First-principles data

One impact of a neutral 25 eV Kr atom on bare W(110) (incident along the normal, on a line that passes 0.87 Å from W at the top and 0.84 Å from W 2.1 Å below the top, slab at 0 K, at the moment of the greatest force on the projectile) was studied in PBEsol on r2SCAN geometries (remark: not checked against measurements; one trajectory, not a mean), where its P.E. w.r.t. the resting slab and a non-interacting projectile equals 14.15 eV.

Within PBEsol on r2SCAN geometries, one impact of a neutral 5 eV Cl atom on non-crystalline SiO$_{2}$ having 1.4 free OH groups per nm² of surface (at normal incidence, lateral offsets 0.34 Å from O (0.6 Å down from the top) and 1.46 Å from Si (1.2 Å down from the top), surface at 0 K, at F$_{max}$ on the projectile) (remark: not checked against measurements; one trajectory, not a mean; a learned potential made the glass) is found to have a P.E. w.r.t. the resting slab and a non-interacting projectile of 1.31 eV.

One impact of a neutral 25 eV Ar atom on (111)-oriented Si slab with each top Si atom singly terminated by Cl (incident along the surface normal, aim point 0.1 Å from the topmost Si, trajectory 0.10 Å from Cl (2.1 Å above the top) and 0.10 Å from a top Si, T = 0 K, at peak force on the projectile) was studied in r²SCAN (remark: not checked against measurements; one trajectory, not a mean), where its P.E. w.r.t. the resting slab and a non-interacting projectile equals 13.63 eV.

One impact of a neutral 5 eV Cl atom on bare (0001) surface of β-Si$_{3}$N$_{4}$ in a reconstructed form (at normal incidence, lateral offsets 1.78 Å from N (0.8 Å down from the top) and 0.46 Å from Si (1.9 Å down from the top), surface at 0 K, at F$_{max}$ on the projectile) was studied in r2SCAN+rVV10 on r2SCAN geometries (remark: not checked against measurements; one trajectory, not a mean), where its P.E. w.r.t. the resting slab and a non-interacting projectile equals 2.73 eV.

One impact of a neutral 25 eV Ar atom on hydroxylated monoclinic HfO2(-111), with 2.3 terminal OH and 2.3 bridging OH per nm², after adding 3.1 HF per nm² (at normal incidence, lateral offsets 0.31 Å from Hf (2.1 Å down from the top) and 1.68 Å from O (1.6 Å down from the top), surface at 0 K, at F$_{max}$ on the projectile) was studied in PBEsol on r2SCAN geometries (remark: not checked against measurements; one trajectory, not a mean), where its P.E. w.r.t. the resting slab and a non-interacting projectile equals 20.05 eV.

Within r2SCAN+rVV10 on r2SCAN geometries, one impact of a neutral 50 eV Ar atom on bare Ru(0001) slab (0° incidence along the surface normal, b = 1.49 Å and b = 1.54 Å for two top-layer Ru atoms, T$_{s}$ = 0 K, when the projectile feels the largest force) (remark: not checked against measurements; one trajectory, not a mean) is found to have a P.E. w.r.t. the resting slab and a non-interacting projectile of 20.99 eV.

Within r²SCAN, one impact of a neutral 25 eV Xe atom on (2×1) O overlayer of 0.5 ML coverage on Mo(110), O in threefold hollows (incident along the normal, on a line that passes 0.97 Å from Mo 0.1 Å below the top and 1.70 Å from Mo at the top, slab at 0 K, at the moment of the greatest force on the projectile) (remark: not checked against measurements; one trajectory, not a mean) is found to have a P.E. w.r.t. the resting slab and a non-interacting projectile of 11.19 eV.

Within PBEsol on r2SCAN geometries, one impact of a neutral 25 eV Ne atom on Si$_{0.5}$Ge$_{0.5}$(100)-2×1 passivated with one chlorine atom per dimer atom (incident along the surface normal, aim point 0.1 Å from the topmost Si, trajectory 0.64 Å from Cl (1.9 Å above the top) and 0.10 Å from a top Si, T = 0 K, at peak force on the projectile) (remark: not checked against measurements; one trajectory, not a mean) is found to have a P.E. w.r.t. the resting slab and a non-interacting projectile of 12.70 eV.

One impact of a neutral 35 eV Ar atom on GaN(0001) with 75% of a monolayer of Cl, counted per top Ga atom (normal-incidence trajectory aimed 0.1 Å off the highest atom (Cl), 0.13 Å from Cl at height 2.1 Å above the top and 0.40 Å from top-level Ga, slab at 0 K, at the moment the force on the projectile is greatest) was studied in RPBE on r2SCAN geometries (remark: not checked against measurements; one trajectory, not a mean), where its P.E. w.r.t. the resting slab and a non-interacting projectile equals 18.63 eV.

One impact of a neutral 35 eV Ar atom on clean MgO(100) surface (incident along the normal, aimed at a point 0.1 Å from the highest Mg atom, on a line that passes 0.10 Å from Mg at the top and 0.09 Å from O 2.1 Å below the top, slab at 0 K, at the moment of the greatest force on the projectile) was studied in RPBE on r2SCAN geometries (remark: not checked against measurements; one trajectory, not a mean), where its P.E. w.r.t. the resting slab and a non-interacting projectile equals 16.22 eV.

Within r²SCAN, one impact of a neutral 5 eV F atom on free sheet of graphene (incident along the normal, aimed at a point 0.1 Å from the highest C atom, on a line that passes 0.10 Å from C at the top and 1.36 Å from C at the top, slab at 0 K, at the moment of the greatest force on the projectile) (remark: not checked against measurements; one trajectory, not a mean) is found to have a P.E. w.r.t. the resting slab and a non-interacting projectile of 3.11 eV.